Within PBEsol, Sn substituting for Mg in Mg (Fm-3m) (1 in 27) (remark: doubtful: the k-mesh, or the interpolation on it, may be too coarse) is found to have an average DOS within approximately ±0.4 eV of the Fermi level of 0.411 states/eV per atom. tetragonal MnFeNi₂(1 0 0) surface (No. 119) (5.3 Å thin film) was studied in PET-OMat-S (machine-learned potential), where its surface energy γ equals 2.29 J m⁻².